Calculated properties

Formula, Case, Method, Remark, Number of broken back bonds in the cell
"initially bare GaN(10-10), after adsorbing 8.1 F per nm²", 0.99 nm² cell, r2SCAN+rVV10, "a rebuilt layer, which a real surface needn't reach", 11
"β-Si3N4(10-10) terminated by 4.5 NH2 and 4.5 NH per nm², after substitution of 1.5 NH2 per nm² by F", 1.32 nm² cell, r2SCAN+rVV10, -, 0